Calculated properties

Compound  Case  Method  Remark  Result
hydroxylated (101) face of α-cristobalite (SiO2) bearing 4.9 Q³ silanols per nm²  etch step (*O)3Si(SH) + HF(g) → (*O)2SiF(SH) + *OH (HF breaking the Si-O back bond), 1.63 nm² cell  HSE06-D3(BJ)//r2SCAN+rVV10  -  calculated pre-reaction bandgap of the thin slab with surface states 6.45 eV; highest occupied level of the slab relative to the vacuum level before reaction -7.90 eV; energy of the lowest unoccupied state of the initial slab, referenced to vacuum -1.45 eV; calculated bandgap of the thin slab with surface states in the adsorbed-product configuration 6.61 eV
H-covered Si(111) with one adatom bound to each topmost Si  etch step (*Si)3SiBr + HF(g) → (*Si)2SiBrF + *SiH (HF breaking the Si-Si back bond), 1.15 nm² cell  HSE06-D3(BJ)//r2SCAN+rVV10  its k-points omit Γ, so the gap may be too wide; other bonds change too  calculated bandgap of the thin slab with surface states in the adsorbed-product configuration 1.91 eV